## tetragonal indium arsenate (InAsO4) (I41/amd)
DFT (PBEsol) results
direction-averaged hole mass m_h (harmonic mean): 2.652 m_e
VRH shear modulus G: 54.66 GPa
Young's modulus (Voigt–Reuss–Hill average): 145.0 GPa
C11: 209.5 GPa
C12: 51.73 GPa